DFT results

A Zn atom (bonded to 4 O at 1.91 to 2.03 Å) in InGaZnO4 (amorphous) (pristine, quenched model 4) was studied in LAK on r2SCAN geometries (remark: such values missed their lab check; a learned potential made the glass), where its QCC C_Q for Zn-67 equals 17.1 MHz.